DFT results

non-crystalline In–Ga–Zn oxide with [In]:[Ga]:[Zn] = 1:4:1, O atom (neighbours Ga at 1.86 Å (which has 4 O), Ga at 1.88 Å (4 O), Ga at 1.92 Å (4 O)), defect-free quenched configuration #2 by r²SCAN (remark: not checked against measurements; a learned potential made the glass) -> initial-state oxygen 1s core-electron binding energy minus its mean value in the film without defects 0.36 eV
zincblende aluminum arsenide (space group F-43m), point defect O_As, defect charge +1, O in a relaxed off-site position, scattering by free carriers excluded, 1e20 defects per cm³ by r2SCAN + T-matrix and Boltzmann transport (remark: this method missed its lab check on dopants that give free carriers; the defect's scattering is probably a little low) -> κ_lat at 300 K with the defect modeled as a pure force-constant perturbation 32.8 W/(m·K)
Pt5CdAs (space group P4/mmm), after r2SCAN structural relaxation by HSE06 + Boltzmann transport with a constant mean free path (remark: the same calculation in r2SCAN missed its lab check) -> apparent carrier concentration from the magnitude of the mean Hall coefficient at 295 K 1.32 ×10²² cm⁻³, μ_Hall/ℓ (T = 295 K, MFP ℓ in nm) 2.90 cm² V⁻¹ s⁻¹
non-crystalline In–Ga–Zn oxide with [In]:[Ga]:[Zn] = 4:2:3, O atom (bonded to 2 In and 2 Zn; 3.10 Å from the defect) at interstitial H (charge -1; as H on metal; nearest metals In at 1.7 Å, In at 2.1 Å, Zn at 2.9 Å, Ga at 3.0 Å and In at 3.1 Å) by HSE06 on r2SCAN geometries (remark: such values missed their lab check; a learned potential made the glass; usually not the lowest form at this charge) -> ¹⁷O quadrupole coupling C_Q (eQV_zz/h) 2.39 MHz
SiO2(101) surface (α-cristobalite) bearing 4.9 OH/nm² as single silanols, reaction O-SiH2(NHtBu)* + H2O + H2O → O-SiH2(OH)* + tBuNH2 + H2O (co-reactant's ligand exchange; following O-H* + SiH2(NHtBu)2 → O-SiH2(NHtBu)* + tBuNH2; the grafted Si is bonded to one O of the surface), 1.63 nm² surface cell by ωB97M-V//r2SCAN+rVV10 (remark: r2SCAN+rVV10 missed its lab check on barriers; a higher saddle may lie on the way; a lower path may exist) -> activation energy with respect to the adsorbed reactant 0.89 eV, transition state energy with respect to the isolated reactants -0.24 eV, activation energy of the reverse reaction starting from the adsorbed products 1.02 eV, Ea,overall incl. desorption (largest energy increase from any state to a later one) 1.16 eV
beta-Si3N4 (space group P63/m), Ti on Si's site next to a vacancy of N, charge -3, spin 1, on the N site with 3 Si at a mean 1.74 Å, about Cs symmetry, nucleus: Si with 4 N at 1.67 to 1.74 Å, 4.96 Å from the atom with the most spin, mean of 2 alike by DD-PBE0 on HSE06 geometries (remark: the ground state is unsure) -> spin-up minus spin-down electron count in the atom's Voronoi cell 0.005 electrons
nickel monoaluminide (space group Pm-3m), free-standing 3.06 nm thick (111) film, 37 atomic layers, Al-terminated on both sides, T = 300 K, transport along [1-21] by PBEsol on rescaled r2SCAN geometries (remark: not checked against measurements) -> ballistic-limit G/W (chemical potential shift Δμ = -0.2 eV) 29.2 G₀/nm, ballistic-limit G/W (chemical potential shift Δμ = -0.1 eV) 27.0 G₀/nm, ballistic-limit G/W (chemical potential shift Δμ = +0.1 eV) 28.0 G₀/nm, ballistic-limit G/W (chemical potential shift Δμ = +0.2 eV) 27.3 G₀/nm
the gas-phase reaction Ti(CF3)(NMe2)3 → Ti(NMe2)3 + CF3 by a collision-limit estimate on CCSD(T)//PBE0-D3(BJ) (remark: not checked against measurements) -> maximum possible log10 k∞ at 200 °C, k∞ in s⁻¹ -15.7, maximum possible log10 k∞ at 300 °C, k∞ in s⁻¹ -9.6, maximum possible log10 k∞ at 400 °C, k∞ in s⁻¹ -5.3
clean tungsten (110) surface, tetrakis(dimethylamido)hafnium adsorbed on a full inhibitor layer of benzaldehyde (bound by benzaldehyde → C7H5O* + ½ H2; 2.0 per nm²), surface cell area 1.48 nm², p = 10 Pa by transition-state theory on optB88-vdW//r2SCAN+rVV10 (remark: not checked against measurements; with estimated vibrations) -> log10 θeq of the intact molecule at 250 °C, neglecting reactions -9.7
monoclinic hafnia (space group P2_1/c), point defect B_Hf, most favourable atomic arrangement for each defect charge by HSE06 (remark: not checked against measurements) -> relaxation volume for q = -1, EF at the VBM 2.1 Å^3, ΔV_rel (q = -1, EF = EC) 2.1 Å^3, change in formation energy per unit tensile biaxial strain in the (001) plane for charge state -1 with the Fermi level at the valence band maximum -28 meV/%, strain sensitivity of the charged-state formation energy at the VBM, q = -1, uniaxial tensile stress along [100], signed per unit tensile strain -90 meV/%
reaction Mo(C6H6)2* → Mo(cyclo[CCHCHCHCHCH])(C6H6)* + H* on Mo(110) precovered with 9.1 NH per nm², surface cell area 1.75 nm² by harmonic transition-state theory on rev-vdW-DF2 (remark: this method missed its lab check on clean surfaces' barriers; the barrier may be too high, as the path starts above the reactants' lowest state; the layer rearranges into a higher form than its reference, and a lower one may exist; any barrier to entering the layer is left out; may be too fast, as any rise to the separated fragments isn't counted) -> log10 of the reactive sticking coefficient at 300 °C, neglecting site blocking by the layer 0.0
stepped 4H-SiC(000-1) surface with bilayer steps, H-terminated except at the reaction site, reaction CH3* + H* → CH2* + H2(g) (elimination from an adsorbed fragment; the group's H leaves with the other site's H, and its C atom bonds to that site) at two neighbouring atoms of a step's edge (Si-CH3 and Si-H), 2.62 nm² surface cell by rev-vdW-DF2//r2SCAN+rVV10 (remark: not checked against measurements) -> reaction energy ΔEr to the isolated products 2.53 eV, reaction energy with products still adsorbed 2.47 eV, E_des of the gaseous product 0.06 eV